First-principles data

We ran HSE06 on the Fe_Ga–Ge_Ga center in monoclinic gallium oxide (charge +1, spin 5/2, on the Ga site with 4 O at a mean 1.84 Å and the Ga site with 6 O at a mean 2.00 Å, about C1 symmetry, nucleus: Ge with 4 O at 1.75 to 1.77 Å, part of the defect, 3.51 Å from the atom with the most spin) (remark: the isotropic part lacks core polarization) and found that its ⁷³Ge principal hyperfine coupling constant of smallest magnitude is -0.23 MHz, its ⁷³Ge A-tensor principal component (second largest in magnitude) is -0.33 MHz and its largest-magnitude principal value of the ⁷³Ge hyperfine tensor is -0.46 MHz.